First-principles data

Y2Ir3Zn (R-3m), V_Ir^0 defect, supercell size: 24 atoms, reference: pure elements
functional: BLYP
remark: doubtful: it includes the strain energy of another functional's geometry
formation energy E_f: 1.8 eV

HfTa2Nb2C5 (R-3m), V_Nb^0 defect, supercell size: 40 atoms, reference: pure elements
functional: r2SCAN+SOC
remark: doubtful: it includes the strain energy of another functional's geometry
formation energy E_f: 5.5 eV

ordered In0.25Ga0.75Sb (R3m), In_Ga^0 defect (site 6 of 6), supercell size: 48 atoms, reference: pure elements
functional: HSE06
remark: doubtful: it includes the strain energy of another functional's geometry
formation energy E_f: 0.1 eV

Ag2Cu7Al3 (Imm2), neutral Cu vacancy (site 2 of 4), 36-atom cell, from the pure elements
functional: LDA
remark: doubtful: it includes the strain energy of another functional's geometry
formation energy E_f: 1.1 eV